Computed values

crystal & symmetry & system & method & remark & result \\
\hline
monoclinic intermetallic Ni4AuAgIn6 & No. 10 & neutral Au on the In site (next to 1 Ag, 1 Au, 3 In and 4 Ni), simulation box of 36 atoms & PBEsol & - & density of states within about 0.4 eV of the Fermi level 0.486 states/eV per atom \\
tetragonal ordered CuS0.5Te0.5(110) surface & No. 122 & thickness t = 3.9 Å & r2SCAN & - & surface energy 0.40 J/m2 \\
cubic cobalt & No. 225 & substitutional Re impurity, site fraction 1/27 & AM05 & - & density of states within about 0.4 eV of the Fermi level 1.252 states/eV per atom; spin polarisation near the Fermi level -49.44 %; net spin moment of the cell 38.09 μB; largest spin moment on one atom 1.647 μB \\
monoclinic titanium oxide (Ti6O) & No. 12 & O-site P, site fraction 1/4 & BLYP & - & density of states within about 0.4 eV of the Fermi level 0.978 states/eV per atom \\
tetragonal intermetallic Pt9Cu2Ga & No. 123 & neutral vacancy on the Pt sublattice (site 1 of 4), simulation box of 48 atoms & r2SCAN & - & density of states within about 0.4 eV of the Fermi level 0.759 states/eV per atom \\
monoclinic sodium calcium zinc oxide (Na2CaZn2O4) & No. 12 & Zn-site Au, site fraction 1/6 & HSE06 & - & computed widest gap near the Fermi level 1.988 eV; computed gap between filled and empty levels 1.248 eV; net spin moment of the cell 1 μB; largest spin moment on one atom 0.255 μB \\
cubic CaSiO3 perovskite & Pm-3m & - & HSE06 & - & computed band gap 5.90 eV \\
β-diniobium carbide & - & - & PBEsol+DMFT & - & largest lasting moment of a d shell in the paramagnet 0.045 μB; largest instantaneous moment of a d shell 1.691 μB \\
UOSe & P4/nmm & (100) surface, 7.6 Å film & MS0 & - & magnetic moment 0.67 μB/atom \\
tetragonal intermetallic CoPt2Cu & No. 139 & - & PET-OMat-S (machine-learned potential) & - & formation energy -0.09 eV/atom \\
monoclinic HfTlSe2Cl & No. 11 & - & PBEsol & without LO-TO splitting & highest zone-center phonon 287 cm-1 \\
MgAg8In2 & C2/m & (100) surface, 13.9 Å film & MS-PBEl & doubtful & density of states within about 0.2 eV of the Fermi level 0.303 states/eV per atom \\